Simulation summary

According to r2SCAN-D4/SMD//B3LYP-D4 with 12 explicit outer waters, [Au(C3H4N2)(H2O)3]3+ = [Au(C3H4N2)(OH)(H2O)2]2+ + H+ (aqueous) (ligand, in any protonation state: imidazole) (remark: the same calculation in ωB97M-V/SMD missed its lab check; the method's mean absolute error on like measurements is 2.6 log units) has a pKa at 25 °C of -2.4.

At the r2SCAN+rVV10 level, Al-doped ferroelectric orthorhombic ZrO2 (Pca2_1) with 12.5% of the cations substituted, the dopants clustered on neighboring sites and charge-compensating vacancies on 3.12% of the O sites (no external stress, supercell composition Zr28Al4O62) shows a volume per cation site of 33.15 Å³ and a mean polar displacement of the anions from their fluorite sites of 0.223 Å.

According to DFT-HSE06, Au_Hf in HfZrO4 (space group No. 7) (total spin moment of 1 μB in the 0 charge state and 0 μB in the -1 charge state) (remark: such barriers missed their lab check, and real ones can be far lower) has a Marcus capture barrier (electron capture at charge 0) of 1.99 eV.

At the DFT-r2SCAN level, an O atom (bonded to 2 Ga and 1 Zn at 1.83 to 1.96 Å) (the lower in coupling of 2 such) in amorphous Ga-Zn oxide (Ga:Zn = 2:1) (defect-free, quenched sample 8) (remark: such values missed their lab check; a learned potential made the glass) shows a quadrupole coupling C_Q of ¹⁷O of -4.78 MHz and a field-gradient asymmetry η of 0.77.

At the r2SCAN with HSE06 band edges level, Bi_Se in zinc-blende ZnSe (remark: a charge may not be stable; this method missed its lab check) shows a highest stable charge of 2 e.

At the DFT-r2SCAN level, a Zn atom (bonded to 4 O; 2.42 Å from the defect) at two interstitial H from a split H2 (charge 0; as one H on metal and a hydroxyl; the metals nearest to either H are Zn at 1.6 Å, Zn at 2.3 Å, Zn at 2.4 Å, Zn at 2.4 Å and Zn at 2.6 Å) in amorphous In-Zn oxide (In:Zn = 1:3) (remark: not checked against measurements; a learned potential made the glass; with the core hole its sign may differ) shows an initial-state Zn 1s binding-energy shift (relative to its element's mean in the defect-free film) of 0.28 eV and an initial-state Zn 1s binding-energy shift (relative to the same atom without the defect) of 0.38 eV.

According to DFT-PBEsol, polar o-Hf0.5Zr0.5O2 co-doped on the cation sublattice with Ge (3.12%) and Ce (3.12%) (zero pressure, one Hf15Zr15GeCeO64 SQS) (remark: not checked against measurements) has a Hill bulk modulus of 205 GPa and a Hill shear modulus of 101 GPa.

According to RPBE, a regular Al-O bond near the interface of Al2O3-covered GaAs(001) (As-terminated) (2.7 Å into the amorphous Al2O3 from interface 1, the upper As-terminated (001) face of GaAs against Al2O3, total charge 0, reaction: Al-O + H2 → Al-H + H-O) (remark: one path at one site in one model; the bonds that change differ from those named; not checked against measurements) has an energy of the initial state relative to the neutral site alone and H2 in the gas of 0.65 eV, an energy of the transition state relative to the neutral site alone and H2 in the gas of 1.81 eV and an energy of the final state relative to the neutral site alone and H2 in the gas of 1.17 eV.

According to HISS, interstitial H near the interface of Si3N4 on the polar faces of GaN (2.3 Å into the GaN from interface 1, the Ga face, (0001), of GaN against Si3N4, bonded to 1 N at charge +1, bonded to 2 Ga at charge -1) (remark: one site in one model; the same calculation in HSE06 missed its lab check) has a transition level above valence band of GaN (+1/-1) of 3.30 eV.

At the DFT-r2SCAN level, cleavage through a sheet of interstitial H in the (110) plane of InP (space group F-43m) (2.03 H per nm² or 1 per 2 primitive cells of the plane, neutral cell, cut between atomic planes 2.09 Å apart, with In and P outermost on both sides) shows a traction (at a rigid opening of 2.2 Å) of 2.55 GPa.

According to transition-state theory on ωB97M-V//r2SCAN+rVV10, the reaction OH* + N2H4 → NHNH2* + H2O (surface group's replacement) on hydroxylated β-Ga2O3(010), with 5.8 terminal OH and 5.8 bridging OH per nm² (1.37 nm² cell) (remark: not checked against measurements; the barrier may be largely the molecule's release from another site; the products lie above the transition state) has a log10 of the rate of crossing the barrier in s⁻¹ (from the gas at 1 Torr, per free site, 400 °C) of 2.6, a log10 of the rate constant of crossing the barrier in s⁻¹ (from the adsorbed state, 100 °C) of -2.4, a log10 of the rate constant of crossing the barrier in s⁻¹ (from the adsorbed state, 200 °C) of 0.7, a log10 of the rate constant of crossing the barrier in s⁻¹ (from the adsorbed state, 300 °C) of 2.8 and a log10 of the rate constant of crossing the barrier in s⁻¹ (from the adsorbed state, 400 °C) of 4.3.

According to HSE06 on r2SCAN geometries, an O atom (bonded to 3 In and 1 Ga; 2.91 Å from the defect) at an O vacancy (charge 0; the missing O was bonded to 2 In and 1 Ga; nearest metals In at 1.7 Å, In at 1.9 Å, Ga at 2.6 Å, Ga at 3.1 Å and Ga at 3.4 Å) in In-Ga-Zn oxide (amorphous, 3:2:1 metal atomic ratio) (remark: such values missed their lab check; a learned potential made the glass) has a quadrupole coupling C_Q of ¹⁷O of -1.31 MHz.

According to r2SCAN+rVV10, hexagonal La2O3(0001) with 7.5 HBr nm⁻² adsorbed on the initially clean surface (simulation cell with a 1.20 nm² cross-section parallel to the surface) (remark: a rebuilt layer, which a real surface needn't reach; from a provisional projection) has a mean ICOHP of the intact back bonds to La before the modification (surface O bonded to 1 H of the added atoms) of -3.72 eV and a mean ICOHP of the intact back bonds to La after the modification (surface O bonded to 1 H of the added atoms) of -2.59 eV.

According to HSE06-D3(BJ)//r2SCAN+rVV10, the reaction N-H* + SiMe2Cl2 → N-SiMe2Cl* + HCl (first ligand exchange) on (0001) surface of β-Si3N4 covered with NH2 (6.0 nm⁻²) and NH (6.0 nm⁻²) (calculated in a cell of 1.50 square nanometers) has a calculated gap of the thin slab with its surface states (before the step) of 4.14 eV, a highest occupied level of the slab (before the step, relative to vacuum) of -4.87 eV and a lowest unoccupied level of the slab (before the step, relative to vacuum) of -0.73 eV.

According to r2SCAN with HSE06 band edges + a hydrogenic model with r2SCAN's band mass, C_As in luzonite Ga3AlAs4 (space group No. 215) (atomically ordered alloy, growth limit most favourable to defect formation, carbon and arsenic chemical potentials of 0 and -0.86 eV, respectively, measured from the elements) (remark: not checked against measurements) has a formation energy with Fermi level at valence band top (charge 0) of 2.17 eV.

At the DFT-r2SCAN level, an O atom (bonded to 2 Ga and 2 Zn; 3.13 Å from the defect) at interstitial H (charge -1; as a hydroxyl; nearest metals Zn at 2.4 Å, Ga at 2.4 Å, In at 2.7 Å, Zn at 2.8 Å and Zn at 2.8 Å) in In-Ga-Zn oxide (amorphous, 1:3:2 metal atomic ratio) (remark: not checked against measurements; a learned potential made the glass; metals trap two of the electrons, and in HSE06 such forms are almost never as stable as charge +1; without the cell's charged background, about 0.2 eV higher per unit of positive charge; with the core hole its sign may differ) shows an initial-state O 1s binding-energy shift (relative to its element's mean in the defect-free film) of 0.44 eV and an initial-state O 1s binding-energy shift (relative to the same atom without the defect) of -0.06 eV.

At the DFT-r2SCAN level, Ta_Mg in MgZn3Se4 (space group No. 215) (chemically ordered alloy) shows a distance from the Ta atom to its nearest neighbour, Se (charge +3) of 2.44 Å, a displacement of the Ta atom from the lattice site (charge +3) of 0.02 Å, a distance from the Ta atom to its nearest neighbour, Se (charge +2) of 2.47 Å, a displacement of the Ta atom from the lattice site (charge +2) of 0.00 Å, a distance from the Ta atom to its nearest neighbour, Se (charge +1) of 2.53 Å and a displacement of the Ta atom from the lattice site (charge +1) of 0.01 Å.

At the r2SCAN+rVV10 on rev-vdW-DF2 geometries level, an ordered monolayer of the carboxylic acid C13H10O2 (R-COOH → RCOO* + H*, R = biphenyl-4-yl, H* on a surface anion) on clean GaN(10-10) surface (4.06 molecules/nm², 2 per cell) (remark: not checked against measurements) shows a reaction energy per molecule (from the uncoated surface and the gas, negative if favourable) of -4.09 eV.

At the RPBE level, N diffusion along the Σ9 (221)[1-10] symmetric tilt grain boundary in bcc Mo (remark: the same calculation in r2SCAN missed its lab check) shows a segregation energy from its most stable site in bulk Mo (negative if bound) of -2.21 eV.

At the DFT-r2SCAN level, an O atom (bonded to 4 In; 2.99 Å from the defect) at an O vacancy with one H 2.3 Å away (charge -1; as H on metal; the missing O was bonded to 1 In and 2 Zn; the metals nearest to the vacant site are Zn at 1.5 Å, Zn at 1.6 Å, In at 1.8 Å, In at 3.0 Å and In at 3.7 Å) in amorphous oxide of In and Zn in the atomic ratio 5:1 (remark: such values missed their lab check; a learned potential made the glass; it may ionize in a larger cell; metals trap two of the electrons, and in HSE06 such forms are almost never as stable as charge +1) shows a quadrupole coupling C_Q of ¹⁷O of -1.12 MHz and a field-gradient asymmetry η of 0.26.

At the r2SCAN on HSE06 geometries level, Ga on Al's site next to Zn on Al's site in wurtzite AlN (space group P63mc) (charge 0, spin 1/2, about Cs symmetry, nucleus: N with 4 Al at 1.89 to 1.90 Å, 2.92 Å from the atom with the most spin, mean of 2 alike) shows a quadrupole coupling eQVzz/h of ¹⁴N of 0.26 MHz and a net spin on the atom (in its Voronoi cell) of 0.046 electrons.

According to ωB97M-V/SMD//B3LYP-D4, the third transition state in the aqueous oxidation of the Ge-Si bond of Ge(OH)F2-SiH3 (a cluster model of SiGe) by HO2⁻ (3 further explicit waters, etchant at 1 mol/L, multistep oxidation; at this point: 2 Ge-O bonds form and O-O breaks) has an intrinsic atomic orbital charge on the central Ge of 1.00 e, an intrinsic atomic orbital charge on the leaving Si of 1.02 e and a Ge-O Wiberg bond order (forming bond) of 0.33.

According to PBEsol on HSE06 geometries, Mn_Hf in hafnon (HfSiO4) (charge -2, spin 5/2, about D2d symmetry, nucleus: Si with 4 O at 1.60 to 1.64 Å, 3.61 Å from the atom with the most spin, mean of 4 alike) has a net spin on the atom (in its Voronoi cell) of 0.005 electrons.

According to PBEsol ΔSCF on HSE06 geometries, a Si atom (bonded to 4 Si at 2.34 to 2.38 Å; 2.7 Å from the defect's centre; 1.8 Å into the Si from the Si/SiO2 interface at the channel's upper face) at interstitial H (charge -1; 0.9 Å into the Si from the Si/SiO2 interface at the channel's upper face) in a stack of HfO2/SiO2 gate stack on Si(001) (remark: atoms' shifts narrowly missed their lab check; one small model of the interface; the frozen core made Si's shifts 12% too large in test molecules) has a core-level Si 2p binding-energy shift (relative to the same atom without the defect) of -0.68 eV, an initial-state part of the Si 2p shift (relative to the same atom without the defect) of -0.67 eV and a final-state (screening) part of the Si 2p shift (relative to the same atom without the defect) of -0.01 eV.

According to r2SCAN+rVV10, the band of the antisymmetric deformation of CH3 bonded to Al (2 modes per cell) at the reacting site after the step O-H* + O-AlMe2* → (O)2AlMe* + CH4 (earlier: AlMe3 monomer binds at O-H and loses Me as CH4) on a-InGaZnO4 with 6.9 surface OH sites per nm² (cell covering 1.2 square nanometres) (remark: not checked against measurements; one small patch, and a learned potential made the glass; noisy force constants; the product may have lower forms) has an infrared intensity (per cell, field normal to the surface) of 2.1 km/mol.

At the TASK on r2SCAN geometries level, ZnTe (F-43m) with Br replacing 1.56% of the Te atoms (2.8×10²⁰ cm⁻³) (periodically arranged neutral impurities, cell dimensions from r2SCAN+rVV10 for the undoped crystal, no spin-orbit interaction) (remark: the same calculation in HSE06 missed its lab check) shows a rise of the absorption edge (undoped host with as many electrons in rigid bands) of 0.432 eV, an optical effective mass (undoped host with as many electrons in rigid bands) of 0.251 m_e and a unscreened plasma energy (undoped host with as many electrons in rigid bands) of 1.24 eV.

According to r2SCAN on HSE06 geometries, Mo_Ge in rutile GeO2 (space group No. 136) (charge +1, spin 1/2, about D2h symmetry, nucleus: Ge with 6 O at 1.87 to 1.94 Å, 3.47 Å from the atom with the most spin, mean of 4 alike) has a quadrupole coupling eQVzz/h of ⁷³Ge of 17.2 MHz and a net spin on the atom (in its Voronoi cell) of 0.005 electrons.

At the optB88-vdW//rev-vdW-DF2 level, Co(CO)(NO) adsorbed on the mixed aluminum/cobalt-terminated (110) face of CoAl already covered with 11.0 oxygen atoms per square nanometer (0.91 nm² of surface per periodic cell) (remark: the same calculation in rev-vdW-DF2 missed its lab check on clean surfaces; the surface itself rearranges; a ligand is bound by another atom than usual) shows a change in adsorption energy from the clean surface (positive if weaker) of 0.74 eV.

According to rev-vdW-DF2, NH-precovered Rh(111) (5.7 NH per nm²) with adsorbed RhH(PF3)4 (1.57 nm² of surface per periodic cell) (remark: an adsorbed state may be short-lived) has a Rh-H bond length within the adsorbate of 1.85 Å.

At the DFT-r2SCAN level, a Ga atom (bonded to 4 O; to 5 O without the defect; 3.02 Å from the defect) at interstitial H (charge +1; as a hydroxyl; nearest metals Ga at 2.4 Å, Ga at 2.6 Å, In at 2.7 Å, Ga at 2.8 Å and Ga at 3.0 Å) in amorphous In-Ga-Zn oxide (In:Ga:Zn = 2:3:1) (remark: such values missed their lab check; a learned potential made the glass) shows a quadrupole coupling C_Q of ⁷¹Ga of 10.2 MHz and a field-gradient asymmetry η of 0.28.

At the r2SCAN+rVV10//rev-vdW-DF2 level, SiH2Cl2(ads) → SiHCl2(ads) + H(ads) on C54 TiSi2(111) (Si termination, C6H6 precoverage 1.7 nm⁻²) (1.82 nm² of surface per periodic cell) (remark: the same calculation in rev-vdW-DF2 missed its lab check on clean surfaces' barriers; it may split as it lands) shows an activation barrier from the adsorbed reactant of 0.11 eV.

According to DFT-PBEsol, Pt2 cluster adsorbed on clean RuAl(110) (no reaction with the surface) (remark: the same calculation in r2SCAN+rVV10 missed its lab check) has an energy of the heaped or upright form less the flat-lying form of 2.99 eV.